Computed values

compound & case & method & minimum Sc–Al separation [angstrom] & d_min(Sc-Sc) [angstrom] & increase in normal expansion over the pure, solute-free grain boundary [angstrom] \\
\hline
Sc on the Al site at the Σ5 (310)[001] symmetric tilt grain boundary of L1_2 Al3Sc & 1.89 solute atoms per nm² & r²SCAN & 2.75 & 3.16 & 0.09 \\